Simulation summary

We ran r2SCAN on FeCoNi3 (R3m) and found that its bulk modulus is 209 GPa.
When SnSbAs2 (#160) is calculated with LDA, the bulk modulus is 46 GPa.